First-principles data

Po3Se4 [No. 15]
functional: r2SCAN+rVV10
shear modulus: 13 GPa
elastic modulus (E): 34 GPa